crystal	case	theory	remark	result
Ru(0001), with a quarter layer of O in hcp hollows (2×2)	F atom (in C4F5; bonded to C; F-C 1.39 Å; one of 3 alike) of reacted hexafluorobutadiene (split into F (on Ru) and C4F5 (on O and Ru)), coverage 0.99 per nm²	r2SCAN on r2SCAN+rVV10 geometries	other products may be lower	Bader effective charge of fluorine in the ground state -0.65 e; Bader charge of F with the core hole (hole charge included) 0.03 e; screening electrons gained by the adsorbate with the core hole (Bader count, which overstates charge transfer) 0.69; spread of initial-state F 1s binding-energy shifts over like sites (maximum minus minimum) 0.59 eV
HCl on the bare gold (111) surface	adsorbed without dissociation, 0.86/nm²	r2SCAN+rVV10	the real surface's reconstruction is left out	E_def(surface) 0.00 eV; deformation energy of the adsorbate 0.01 eV; interaction energy of the deformed adsorbate and surface -0.27 eV; nonlocal correlation contribution to the adsorption energy (dispersion) -0.14 eV; change in zero-point energy upon adsorption 0.01 eV; highest adsorbate harmonic frequency 2693 1/cm